We ran DFT (LDA) on copper substituting for aluminum (Cu(Al)) in B8 aluminum arsenide (8.33% Cu doping) and found that its density of electronic states g(E) within roughly 0.4 eV on either side of the Fermi level is 0.341 states/eV per atom.
When a (110)-oriented surface of pyrite-type platinum dioxide (t_film = 10.4 Å) is calculated with DFT-PBEsol, the IP is 6.30 eV.
We ran hybrid DFT (HSE06) on triclinic Cd2Zn25 [P1] (mid pair) (remark: doubtful: it includes the strain energy of another functional's geometry) and found that its E_int of the pair (< 0 for attraction) is 0.028 eV.
We ran DFT (r2SCAN) on a (110)-oriented surface of orthorhombic RbPS3 [Immm] (t_film = 5.4 Å) and found that its IP is 5.48 eV.
We ran optB88-vdW on monoclinic Ti5ZrC6 [C2/m] and found that its density of electronic states g(E) within roughly 0.4 eV on either side of the Fermi level is 0.164 states/eV per atom.
We ran DFT-PBEsol on copper substituting for nickel (Cu(Ni)) in tetragonal NiPtRh2 [P4/mmm] (1 out of 8) and found that its density of electronic states g(E) within roughly 0.4 eV on either side of the Fermi level is 1.432 states/eV per atom, its spin polarization ratio near the Fermi energy is -18.35 %, its net μ_spin per cell is 12.61 Bohr magnetons and its largest local spin magnetic moment μ_spin is 0.815 Bohr magnetons.
When a (110)-oriented surface of orthorhombic GaAsO4 (gallium arsenate) [C2221] (t_film = 5.0 Å) is calculated with DFT (LDA), the conduction band minimum below the vacuum level is 5.09 eV.
We ran hybrid DFT (HSE06) on monoclinic Al4GaLa3O12 [Cm] and found that its computed band gap is 5.28 eV.